Simulation summary

| Formula | Space group | System | Functional | Remark | Result | experiment |
|---|---|---|---|---|---|---|
| Ag2Cr3TaS8 | R-3m | collinear up-up-down state | PBEsol | - | average nearest-neighbor distance 2.395 angstrom | - |
| Sr2CoB2O6 | C2/m | ε_biax = -1.5% in the (001) plane | PBEsol | - | largest local spin magnetic moment μ_spin 2.580 μB; energy relative to the unstrained structure 4.649 meV atom⁻¹; average in-plane stress (σxx + σyy)/2 (tensile > 0) -4.375 GPa | - |
| FeZn2InN | P4/mmm | - | HSE06 | not the ground state; doubtful | lowest zone-center optical phonon frequency (negative if imaginary) 28.90 cm^-1 | - |
| In3B4N4P3 | R3m | - | rev-vdW-DF2 | - | ΔHf 0.11 eV atom⁻¹ | - |
| YGeTaO6 | P-31m | - | PBEsol | doubtful | directionally averaged hole effective mass (harmonic mean) 3.900 mₑ | - |
| Pt3Cu4 | R3m | - | PET-OMat-S (machine-learned potential) | - | compression modulus 182 GPa | - |
| Sc3SbTe2 | C2/m | Immm ordering | PBEsol | - | average volume per atom 24.5 Å³/atom | - |
| Si4AsN3O2 | P1 | P1 order with 54% unlike pairs | MACE-MPA-0 (machine-learned potential) | - | average volume per atom 14.1 Å³/atom | - |
| MnAuCoGe | F-43m | on the lattice of MnRhCoGe | r2SCAN | - | largest local spin magnetic moment μ_spin 3.791 μB | - |
| Pb2HgS2Cl2 | C2/m | +2% biaxial strain in the (001) plane | PBEsol | doubtful: it relaxed to a cell whose proportions differ from the given one's by over 8% | directionally averaged hole effective mass (harmonic mean) 1.599 mₑ; energy relative to the unstrained structure 4.077 meV atom⁻¹; average in-plane stress (σxx + σyy)/2 (tensile > 0) 1.189 GPa | - |
| Sc4P3S | Cmmm | ε_biax = +0.8% in the (100) plane | LDA | - | mean density of states in a window of roughly ±0.2 eV centred on EF 0.214 states/eV per atom; energy relative to the unstrained structure 1.612 meV atom⁻¹; average in-plane stress (σxx + σyy)/2 (tensile > 0) 1.806 GPa | - |
| HfZr4Zn5 | P4/mmm | - | OFR2 | - | calculated VBM–CBM gap 0.00 eV | - |
| Rh6IrPt | P4/mmm | - | r2SCAN | - | ΔHf -0.02 eV atom⁻¹ | - |
| GaB5N4P2 | P-6m2 | - | r2SCAN+rVV10 | - | calculated density 2.690 g cm⁻³; average nearest-neighbor distance 1.687 angstrom; a-axis length 2.894 angstrom; unit-cell parameter c 20.58 angstrom; ⟨dNN⟩ (Ga site, 3-fold coordination) 1.671 angstrom | - |
| EuAu | Cmcm | ε_biax = -1.6% in the (001) plane | PET-OMat-S (machine-learned potential) | - | average volume per atom 27.4 Å³/atom | - |
| Ti2Se3Te | P3m1 | - | HSE06 | - | calculated direct gap Eg,dir 0.785 eV | - |
| NbSn2S5Se | P3m1 | - | vdW-DF2 | - | mean density of states in a window of roughly ±0.2 eV centred on EF 0.293 states/eV per atom | - |
| Ag4Ga | I-42m | - | BEEF-vdW | - | mean density of states in a window of roughly ±0.2 eV centred on EF 0.432 states/eV per atom | - |
| Ba2FeZnN | P4/mmm | - | HSE06 | not the ground state; doubtful | mean density of states in a window of roughly ±0.2 eV centred on EF 0.589 states/eV per atom; G_VRH 29.52 GPa; Young's modulus (Voigt–Reuss–Hill average) 75.54 GPa; second-order elastic constant C11 100.7 GPa; second-order elastic constant C12 14.63 GPa; second-order elastic constant C13 19.57 GPa | - |
| TiVNb2S8 | P-3m1 | - | rVV10 | - | lowest zone-center optical phonon frequency (negative if imaginary) -49.36 cm^-1 | - |
| γ′-Ni3Al | Pm-3m | [111] axis strained uniaxially by +0.8% | vdW-DF2 | - | magnetic moment per atom 0.17 μ_B/atom | unstrained Ni3Al (L12, Pm-3m): saturation moment per atom = 0.0575 μB |
| AgPtAu6 | I4/mmm | ε_biax = +1.5% in the (110) plane | r2SCAN | - | a-axis length 4.139 angstrom; unit-cell parameter c 16.20 angstrom; calculated density 17.78 g cm⁻³; average nearest-neighbor distance 2.867 angstrom; minimum first-shell distance around Ag 2.865 angstrom; longest center-to-vertex distance in the Ag coordination polyhedron 2.982 angstrom | - |
| Co7Ni3 | C2/m | - | N12 | - | magnetic moment per atom 1.26 μ_B/atom | - |
| CH4N2Se | Pnma | - | OFR2 | - | electron effective mass 1.50 mₑ | - |